Q: What does r2SCAN+rVV10 give for a surface Hf atom (bonded to 3 O and 3 F, and to F of the adsorbate; 2.7 Å below the adsorbate-free surface's top heavy atom) beside intact adsorbed HF on amorphous HfO2 with 6.7 F per nm² (coverage 0.84 per nm²) (remark: one small patch, and a learned potential made the glass; the surface is metastable, as it has a lower form; at best metastable, as a reacted form is lower; a bond of the surface opens)?
A: The shortest bond length Hf-O is 1.97 Å, the longest bond length Hf-O is 2.05 Å, the shortest bond length Hf-F is 2.19 Å, the longest bond length Hf-F is 2.21 Å and the bond length Hf-F (to the adsorbate) is 2.18 Å.